First-principles data

bare Mo(110), MoCl5 adsorbed on a full inhibitor layer of trimethoxy(phenyl)silane (bound by SiPh(OMe)3 → SiC9H13O3* + ½ H2; 1.3 per nm²), 1.54 nm² cell | rev-vdW-DF2//r2SCAN+rVV10 (remark: not checked against measurements) | molecular adsorption energy (negative if bound): -3.35 eV
tetragonal dimolybdenum nitride [I4_1/amd], vacancy-assisted silver migration, substitutional on the Mo site, paired with V_Mo | DFT (r2SCAN) (remark: this method missed its lab check; the host's order may not be its lowest; the perfect host can distort, which makes this less sure; may not be converged with the cell's size) | activation energy of diffusion at a fixed vacancy concentration: 3.14 eV
N on O's site in amorphous In-Ga-Zn oxide (In:Ga:Zn = 10:1:1), at an O site originally bonded to In at 2.09 Å, In at 2.15 Å, In at 2.18 Å, Fermi level at the conduction band minimum, against ½N2 and ½O2 | DD-PBE0 (remark: a learned potential made the glass; not checked against measurements, and a related check on crystals missed; a single hole may be bound too weakly; one site in one model) | formation energy (charge 0): 4.53 eV
α-cristobalite SiO2(101) surface with 4.9 single silanol groups per nm², Cl atom (in CH3Cl3Mo; bonded to Mo; one of 3 alike) of the adsorbed product of the step O-MoCl4* + AlMe3 → O-MoMeCl3* + AlMe2Cl (earlier: MoCl5 binds at O-H and loses Cl as HCl), adsorption density 0.61 nm⁻² | r2SCAN ΔSCF on r2SCAN+rVV10 geometries (remark: not checked against measurements; the product may have lower forms) | core-level Cl 2p3/2 binding-energy shift (relative to Cl bonded to H in gaseous HCl): -2.63 eV | initial-state part of the Cl 2p3/2 shift (relative to Cl bonded to H in gaseous HCl): -0.01 eV | final-state (screening) part of the Cl 2p3/2 shift (relative to Cl bonded to H in gaseous HCl): -2.62 eV
triclinic HZO [P-1], boron interstitial, alloy with ordered site occupancies | G₀W₀@r2SCAN + r2SCAN relaxation energies (remark: a lower state may be missing; a charge may not be stable; the host's gap may be too narrow; not converged with the cell's size; not checked against measurements) | transition level above valence band (+1/0): 5.04 eV | transition level above valence band (0/-1): 4.84 eV
monoclinic hafnia, cobalt at the hafnium position, net spin moment: 3 μB for charge +2, 2 μB for charge +1, metastable defect configuration for charge +1 | DFT (r2SCAN) (remark: the same atoms are lower as another defect; the spin is unsure; one charge would lose its carrier to a band; from an extrapolated curve; such values missed their lab check) | relaxation energy (charge +2, from the geometry of charge +1): 0.54 eV | Huang Rhys factor (charge +2, from the geometry of charge +1): 15
polar orthorhombic ZrO2 (space group 29) with a cation-site Ti fraction of 6.25%, (111) film, biaxial strain ε = +3%, one Zr30Ti2O64 quasirandom cell, lowest-lying unconstrained +P to −P path found, 32 f.u. | r2SCAN+rVV10 (remark: the polar phase is strongly distorted) | volume per cation site (at the transition state): 34.55 Å³ | calculated band gap (at the transition state): 3.7 eV
SiCl3OC(CH3)(CHC(CH3)(O)) adsorbed on Co/Si-terminated CoSi2(110) | rev-vdW-DF2 (remark: a lower, chelated state may have been missed) | shortest bond from adsorbate C to surface Co: 2.10 Å | shortest bond from adsorbate O to surface Si: 1.72 Å | shortest bond from adsorbate C to surface Si: 1.97 Å | shortest bond from adsorbate Cl to surface Co: 2.63 Å | longest C-C bond length within the adsorbate: 1.52 Å | longest C-O bond length within the adsorbate: 1.46 Å
gas-phase dissociative electron attachment e⁻ + Hf(EtCp)(NMe2)2 → Hf(NMe2)2⁻ + EtCp | r2SCAN-D4//ωB97X-D3(BJ) (remark: not checked against measurements) | thermochemical threshold energy at 0 K: 4.10 eV
amorphous ZrO2 between TiN(001) electrodes with 5.2 more O per nm², Zr atom (bonded to 7 O at 2.02 to 2.43 Å; 3.3 Å into the amorphous ZrO2 from the electrode's outer plane) in a stack | LAK ΔSCF on r2SCAN geometries (remark: atoms' shifts narrowly missed their lab check; one small model of the interface; a final state screened by an electron from the metal, up to 1 eV under the poorly screened one; the shift's zero is unsure by a few tenths of an eV) | core-level Zr 3d binding-energy shift (relative to the mean line 3 to 5.5 Å from the metal in the amorphous ZrO2): 0.10 eV
4H-silicon carbide [P6_3mc], manganese at the silicon position, h configuration on the Si sublattice, M(q = +1) = 2 μ_B, M(q = 0) = 3 μ_B | r2SCAN + one-dimensional multiphonon theory with HSE06 coupling (remark: other routes probably dominate; such values missed their lab check badly, and real capture can be far faster) | direct multiphonon capture cross-section at 300 K (hole capture at charge 0): 5.1e-20 cm²
diamond cubic silicon, silicon self-interstitial, lowest formation energy configuration for each q | hybrid DFT (HSE06) | relaxation volume (charge -1, Fermi level at the valence band top): 10.9 Å³ | relaxation volume (charge -1, Fermi level at the conduction band bottom): 13.7 Å³ | slope of the formation energy with tensile biaxial strain in the (001) plane (charge -1, Fermi level at the valence band top, minimum over orientations): -97 meV/% | slope of the formation energy with tensile biaxial strain in the (001) plane (charge -1, Fermi level at the valence band top, maximum over orientations): -57 meV/% | slope of the formation energy with tensile strain under uniaxial stress along [110] (charge -1, Fermi level at the valence band top, minimum over orientations): -85 meV/% | slope of the formation energy with tensile strain under uniaxial stress along [110] (charge -1, Fermi level at the valence band top, maximum over orientations): 32 meV/%